Simulation summary

harmonic transition-state theory on r2SCAN+rVV10//rev-vdW-DF2 run on bond scission in adsorbed AlH2(N(CH3)3) yielding the adsorbates AlH2 and N(CH3)3 on the Ru(0001) facet (remark: the same calculation in rev-vdW-DF2 missed its lab check on barriers) finished: log10 of the rate constant of the forward reaction in s⁻¹ at 200 °C = -2.0, log10 of the rate constant of the forward reaction in s⁻¹ at 300 °C = 0.7, log10 of the rate constant of the forward reaction in s⁻¹ at 400 °C = 2.7, log₁₀(k_−1/s⁻¹), reverse step, per site with θ = 1 for each reacting adsorbate, T = 300 °C = 5.5
GGA-PBEsol run on Y:Hf0.5Zr0.5O2 in the antipolar Pbca phase, 18.8 cation% Y, with compensating V_O on 4.69% of O sites, stress-free, one quasi-random Hf13Zr13Y6O61 cell (remark: the antipolar phase is strongly distorted; a more distorted form of the stress-free antipolar phase is lower) finished: pseudocubic lattice parameter, shortest axis = 5.091 angstrom, intermediate-length cell edge in the pseudocubic setting = 5.135 angstrom, longest pseudocubic lattice constant = 5.210 angstrom
optB88-vdW//rev-vdW-DF2 run on bond-breaking step that turns adsorbed SiHCl2 into adsorbed SiCl2 plus hydrogen adatom on Ni/Si-terminated NiSi(111) (remark: the same calculation in rev-vdW-DF2 missed its lab check) finished: transition-state energy relative to the adsorbed reactant = 0.44 eV
ωB97M-V without VV10//ωB97X-D3(BJ) run on gaseous Se(OH), name: hydroxoselenium (remark: not checked against measurements) finished: static isotropic electronic polarizability α_iso = 4.94 Å^3
scalar-relativistic CCSD(T) run on isolated system of one neutral lanthanum atom and one neutral tantalum atom, lowest electronic state found, head-on collision, by centre-of-mass energy (remark: not checked against measurements) finished: distance of closest approach at 1000 eV = 0.755 angstrom
ωB97M-V//PBE0-D3(BJ) run on gas-phase reaction LiI → Li + I (remark: not checked against measurements) finished: bond-breaking enthalpy at 298 K = 335.1 kJ/mol, ΔrG (298 K, 1 bar) = 309 kJ/mol, ΔrG (500 K, 1 bar) = 291 kJ/mol, ΔrG (700 K, 1 bar) = 273 kJ/mol
GGA-PBEsol run on Pca2₁ ZrO2 with 3.12% Mg on cation sites, compensated by vacancies on 1.56% of O sites, (111) film at -2% biaxial strain, one quasi-random Zr31MgO63 cell, uniform polarization reversal with the polar and spacer layers swapping roles (remark: the same calculation in r2SCAN+rVV10 missed its lab check; real films switch at far lower fields) finished: intrinsic coercive field from the maximum slope of the switching path, forward = 7.2 MV/cm, intrinsic coercive field from the maximum slope of the switching path, backward = 4.9 MV/cm
LAK on r2SCAN geometries run on a-InZnO (In:Zn = 1:5), O atom (bonded to 4 Zn at 1.91 to 2.05 Å), defect-free, quenched sample 2 (remark: such values missed their lab check; a learned potential made the glass; the sign means little, as η is near 1) finished: ¹⁷O quadrupolar coupling constant C_Q = 1.98 MHz